[PBEsol+DMFT] CsCl-type VRu, Fe incorporated on the vanadium sublattice, x_Fe = 6.25%: largest lasting moment of a d shell in the paramagnet = 2.406 μB, largest instantaneous moment of a d shell = 2.679 μB